{"formula": "LaScTa2O8", "sg": "C222", "xc": "GGA-PBEsol", "E_f [eV per atom]": -3.19}